Simulation summary

compound  case  functional  remark  ⁷¹Ga NMR quadrupolar coupling parameter C_Q [MHz]
non-crystalline InGaZnO4 formed by cooling at 270 kelvin per picosecond  Ga atom (bonded to 4 O at 1.82 to 1.89 Å), sample 5, generated by quenching, no defect introduced  LAK on r2SCAN geometries  such values missed their lab check; a learned potential made the glass  -15.7